bare W(110) surface versus an amorphous Si₃N₄ surface with 4.3 NH₂ per nm² and 4.3 NH per nm², initial uptake of Mo(C6H6)2 after the inhibitor aniline (100 Pa; a layer with a one-molecule gap in each cell wherever it stays), gas-phase precursor at a pressure of 10 Pa | transition-state theory on r²SCAN+rVV10 (no better than guessing on published processes) (remark: this method missed its lab check on sticking probabilities; first steps on ideal surfaces, not a film's selectivity; one patch of a glass that a learned potential made; the limits are for a further step that takes 1 s or no time; the slab has a lower form; this approach missed its lab check on selectivity; uptake on Si3N4 may be too low; uptake on W(110) may be too high) | lower limit of log10 of the uptake-rate ratio W(110)/Si₃N₄ at 150 °C 16.8 | lower limit of log10 of the uptake-rate ratio W(110)/Si₃N₄ at 250 °C 14.5 | lower limit of log10 of the uptake-rate ratio W(110)/Si₃N₄ at 350 °C 13.0 | upper limit of log10(R_W(110)/R_Si₃N₄) for uptake at 150 °C 20.4 | upper limit of log10(R_W(110)/R_Si₃N₄) for uptake at 250 °C 17.4 | upper limit of log10(R_W(110)/R_Si₃N₄) for uptake at 350 °C 15.2